DFT results

| compound | system | method | remark | minimum energy thermochemically required for the reaction at 0 K [eV] |
|---|---|---|---|---|
| dissociative attachment process e + Rh(O)H2 → O⁻ + RhH2 in the gas phase | - | B2GP-PLYP-D3(BJ)//ωB97X-D3(BJ) | not checked against measurements | 1.99 |
| gas-phase dissociative ionization e⁻ + MoO2(NEtMe) → MoO2⁺ + NEtMe + 2 e⁻ | - | PBE0-D3(BJ)//ωB97X-D3(BJ) | not checked against measurements | 12.48 |
| gas-phase dissociative electron attachment e⁻ + borazine → H5B3N3⁻ (SMILES [B]1NBNBN1) + H | - | r2SCAN-D4//ωB97X-D3(BJ) | not checked against measurements | 4.34 |
| process InO(g) + e⁻ → In(g) + O⁺(g) + 2e⁻ | - | PBE0-D3(BJ)//ωB97X-D3(BJ) | not checked against measurements | 17.12 |
| the gas-phase dissociative electron attachment e⁻ + B(CH2tBu)Cl2 → BCl2⁻ + CH2tBu | - | ωB97M-V//ωB97X-D3(BJ) | not checked against measurements | 3.06 |
| gas-phase dipolar dissociation e⁻ + Ru(CO)4(PF3) → Ru(CO)3(PF3)⁻ + CO⁺ + e⁻ | - | r2SCAN-D4//ωB97X-D3(BJ) | not checked against measurements | 13.15 |
| polar dissociation of an isolated B2(OH)4 molecule to HOBB(OH)2⁺ and OH⁻ by electron impact | parent molecule: tetrahydroxydiboron | r2SCAN-D4//ωB97X-D3(BJ) | not checked against measurements; a structure keeps a stray imaginary mode | 10.79 |
| gas-phase dissociative electron attachment e⁻ + GeMe3(OSiMe3) → GeMe2(OSiMe3)⁻ + CH3 | - | r2SCAN-D4//ωB97X-D3(BJ) | not checked against measurements | 1.54 |
| the gas-phase dissociative electron attachment e⁻ + tfac → CH3C(O)CHCO⁻ + CF3 | parent molecule: the neutral radical of the trifluoroacetylacetonato ligand | ωB97M-V//ωB97X-D3(BJ) | not checked against measurements | 0.54 |
| gas-phase dissociative electron attachment e⁻ + PH2(SMe) → PH2 + SMe⁻ | - | B2GP-PLYP-D3(BJ)//ωB97X-D3(BJ) | not checked against measurements | 0.92 |
| gas-phase ion-pair dissociation e⁻ + SbO2(OH) → SbO(OH)⁺ + O⁻ + e⁻ | - | PBE0-D3(BJ)//ωB97X-D3(BJ) | not checked against measurements | 10.39 |
| CH3⁺ + CF3 + 2e⁻ fragmentation channel of gas-phase CH3CF3 under electron impact | parent molecule: 1,1,1-trifluoroethane | ωB97M-V//ωB97X-D3(BJ) | - | 14.16 |
| gas-phase dissociative electron attachment e⁻ + Cu(acac)(PH3) → Cu(PH3) + acac⁻ | acac: acetylacetonato | r2SCAN-D4//ωB97X-D3(BJ) | not checked against measurements | 1.67 |
| the gas-phase dissociative ionization e⁻ + MoEtCl4 → MoCl4⁺ + C2H5 + 2 e⁻ | - | B2GP-PLYP-D3(BJ)//ωB97X-D3(BJ) | not checked against measurements | 9.67 |
| gas-phase dissociative ionization e⁻ + InMe2(NH3) → InMe2⁺ + NH3 + 2 e⁻ | - | PBE0-D3(BJ)//ωB97X-D3(BJ) | not checked against measurements | 6.30 |
| gas-phase electron-impact dissociative ionization ReO3(NH2) + e⁻ → O⁺ + ReO2(NH2) + 2e⁻ | - | r2SCAN-D4//ωB97X-D3(BJ) | not checked against measurements | 19.96 |